Simulation summary

orthorhombic AgPtPd₂O₆ [Cmmm] by r2SCAN meta-GGA → mean bond length at the Pd site for 4-fold coordination 2.020 Å